{"compound": "trigonal CaScLi2Ga2 intermetallic", "space_group": "P-3m1", "system": "in the CaScCu2Ga2 lattice", "method": "DFT (r2SCAN)", "density of electronic states g(E) within roughly 0.2 eV on either side of the Fermi level [states/eV per atom]": 0.534}